Calculated properties

Calculations on a La₄Sc(101) slab (space group I4/mmm) (7.2 Å film) with LDA yield a D(E) averaged from about 0.2 eV below to about 0.2 eV above EF of 1.729 states/eV per atom.